Computed values

1. Ba<sub>5</sub>Sb<sub>3</sub>H in I4/mcm: diffusion Monte Carlo on cohesion (with LDA's fixed nodes) cohesive energy by diffusion Monte Carlo 3.31 eV per atom
2. Mg2B2O5 in P-1: diffusion Monte Carlo on cohesion (with LDA's fixed nodes) cohesive energy by diffusion Monte Carlo 6.15 eV per atom
3. Li<sub>2</sub>Ca<sub>4</sub>Si<sub>4</sub>O<sub>13</sub> in P-1: diffusion Monte Carlo on cohesion (with LDA's fixed nodes) cohesive energy by diffusion Monte Carlo 6.07 eV per atom
4. LiScF<sub>4</sub> (lithium scandium tetrafluoride) in I4<sub>1</sub>/a: diffusion Monte Carlo on cohesion (with LDA's fixed nodes) cohesive energy by diffusion Monte Carlo 5.445 eV per atom
5. Ba<sub>2</sub>PI in R-3m: diffusion Monte Carlo on cohesion (with LDA's fixed nodes) cohesive energy by diffusion Monte Carlo 3.89 eV per atom
6. Sb<sub>2</sub>O<sub>5</sub> (diantimony pentoxide) in C2/c: diffusion Monte Carlo on cohesion (with LDA's fixed nodes) cohesive energy by diffusion Monte Carlo 4.30 eV per atom [expt.: cohesive energy = 4.2 eV per atom]
7. (C<sub>6</sub>H<sub>16</sub>O<sub>2</sub>N<sub>2</sub>)(HI<sub>2</sub>O<sub>6</sub>)(IO<sub>3</sub>) in P2<sub>1</sub>: diffusion Monte Carlo on cohesion (with LDA's fixed nodes) cohesive energy by diffusion Monte Carlo 3.70 eV per atom
8. α-rhombohedral boron: diffusion Monte Carlo on cohesion (with LDA's fixed nodes) cohesive energy by diffusion Monte Carlo 6.011 eV per atom [expt.: B (phase not stated): cohesive energy = 560 kJ/mol (atomisation enthalpy at 298 K)]
9. Rb<sub>2</sub>B<sub>12</sub>H<sub>12</sub> (rubidium dodecahydro-closo-dodecaborate) in Fm-3: diffusion Monte Carlo on cohesion (with LDA's fixed nodes) cohesive energy by diffusion Monte Carlo 4.36 eV per atom
10. Sr<sub>2</sub>(CN<sub>2</sub>)F<sub>2</sub> in P-3m1: diffusion Monte Carlo on cohesion (with LDA's fixed nodes) cohesive energy by diffusion Monte Carlo 5.58 eV per atom
11. BaCa<sub>2</sub>MgSi<sub>2</sub>O<sub>8</sub> in P-3: diffusion Monte Carlo on cohesion (with LDA's fixed nodes) cohesive energy by diffusion Monte Carlo 6.04 eV per atom
12. alpha-lithium orthoborate: diffusion Monte Carlo on cohesion (with LDA's fixed nodes) cohesive energy by diffusion Monte Carlo 5.20 eV per atom
13. Sr3CaSi4O12 in C2: diffusion Monte Carlo on cohesion (with LDA's fixed nodes) cohesive energy by diffusion Monte Carlo 6.217 eV per atom
14. MgB2O4 in Pbcn: diffusion Monte Carlo on cohesion (with LDA's fixed nodes) cohesive energy by diffusion Monte Carlo 6.25 eV per atom
15. CsCa(NO<sub>2</sub>)<sub>3</sub> in R3: diffusion Monte Carlo on cohesion (with LDA's fixed nodes) cohesive energy by diffusion Monte Carlo 4.03 eV per atom
16. Sr<sub>2</sub>Ca<sub>2</sub>As<sub>2</sub>O in I4/mmm: diffusion Monte Carlo on cohesion (with LDA's fixed nodes) cohesive energy by diffusion Monte Carlo 4.19 eV per atom
17. ilmenite-type potassium metaantimonate: diffusion Monte Carlo on cohesion (with LDA's fixed nodes) cohesive energy by diffusion Monte Carlo 4.24 eV per atom
18. Sr<sub>10</sub>O(PO<sub>4</sub>)<sub>6</sub> in P3: diffusion Monte Carlo on cohesion (with LDA's fixed nodes) cohesive energy by diffusion Monte Carlo 5.70 eV per atom
19. Rb<sub>2</sub>AsS<sub>3</sub> in C2/m: diffusion Monte Carlo on cohesion (with LDA's fixed nodes) cohesive energy by diffusion Monte Carlo 3.174 eV per atom
20. Al<sub>2</sub>Se<sub>3</sub> (aluminium selenide) in Cc: diffusion Monte Carlo on cohesion (with LDA's fixed nodes) cohesive energy by diffusion Monte Carlo 4.02 eV per atom [expt.: Al2Se3 (phase not stated): cohesive energy = 3.93 eV per atom (heats of formation)]
21. SrBr<sub>2</sub> (strontium bromide) in Pnma: diffusion Monte Carlo on cohesion (with LDA's fixed nodes) cohesive energy by diffusion Monte Carlo 4.04 eV per atom [expt.: SrBr2 (P4/n): cohesive energy = 264.7 kcal/mol]
22. Sb<sub>3</sub>O<sub>4</sub>F in P2/c: diffusion Monte Carlo on cohesion (with LDA's fixed nodes) cohesive energy by diffusion Monte Carlo 4.06 eV per atom
23. Na<sub>4</sub>SiO<sub>4</sub> (tetrasodium orthosilicate) in P-1: diffusion Monte Carlo on cohesion (with LDA's fixed nodes) cohesive energy by diffusion Monte Carlo 4.53 eV per atom
24. Na<sub>3</sub>BeH<sub>5</sub> in I4/mcm: diffusion Monte Carlo on cohesion (with LDA's fixed nodes) cohesive energy by diffusion Monte Carlo 2.36 eV per atom